[DFT (r2SCAN)] Rh2MnTi (space group P4/mmm, tetragonal): interband ε2 (3 eV) = 25, interband ε2 (5 eV) = 11
[DFT (r2SCAN)] RuLa2Ca2 (space group P4/mmm, tetragonal): interband ε2 (0.5 eV) = 57, interband ε2 (0.75 eV) = 40, interband ε2 (1 eV) = 33, interband ε2 (1.25 eV) = 22, interband ε2 (1.5 eV) = 20, interband ε2 (2 eV) = 15
[DFT (r2SCAN)] Pd3Pt2Sb (space group Cmmm): interband ε2 (3 eV) = 13, interband ε2 (5 eV) = 6.8
[DFT (r2SCAN)] Ni2CuB (space group C2/m): interband ε2 (3 eV) = 8.7, interband ε2 (5 eV) = 6.4
[DFT (r2SCAN)] Ac2Mg6Si3 (space group P-62m): interband ε2 (0.5 eV) = 7.1, interband ε2 (0.75 eV) = 16, interband ε2 (1 eV) = 26, interband ε2 (1.25 eV) = 24, interband ε2 (1.5 eV) = 26, interband ε2 (2 eV) = 36
[DFT (r2SCAN)] ordered Hf0.5Zr0.5Fe (space group Fm-3m, cubic): interband ε2 (0.5 eV) = 33, interband ε2 (0.75 eV) = 39, interband ε2 (1 eV) = 39, interband ε2 (1.25 eV) = 33, interband ε2 (1.5 eV) = 27, interband ε2 (2 eV) = 22
[DFT (r2SCAN)] rhodium monophosphide (space group Pnma, orthorhombic): interband ε2 (0.5 eV) = 44, interband ε2 (0.75 eV) = 29, interband ε2 (1 eV) = 16, interband ε2 (1.25 eV) = 13, interband ε2 (1.5 eV) = 11, interband ε2 (2 eV) = 12
[DFT (r2SCAN)] Cr4Mo3V (space group Pmmm, orthorhombic): interband ε2 (0.5 eV) = 16, interband ε2 (0.75 eV) = 23, interband ε2 (1 eV) = 28, interband ε2 (1.25 eV) = 32, interband ε2 (1.5 eV) = 36, interband ε2 (2 eV) = 36